Simulation summary

Task: estimate the r2SCAN+rVV10 result for AlH3(NMe3) adsorbed on bare RuAl(110) (associative (non-dissociative) adsorption at 1.00 nm⁻²) (remark: partly dissociated, with a bond stretched by over 18%).
Answer: shortest bond from adsorbate Al to surface Ru 2.52 Å, shortest bond from adsorbate H to surface Ru 1.66 Å, largest change in Al-H bond length on adsorption 0.333 Å and largest change in Al-N bond length on adsorption 0.047 Å

Q: What does rev-vdW-DF2 give for Al(CH3) adsorbed on Ru(10-15)?
A: The shortest bond from adsorbate Al to surface Ru is 2.63 Å, the Al-C bond length within the adsorbate is 1.98 Å and the C-H bond length within the adsorbate is 1.10 Å.